crystal & symmetry & method & out-of-plane (c-axis) ρλ product [10⁻¹⁶ Ω m²] \\
\hline
AlB2-type ZrB$_2$ & - & N12 & 24.96 \\
SrZn$_2$AlSi & I4mm & DFT (r2SCAN) & 37.52 \\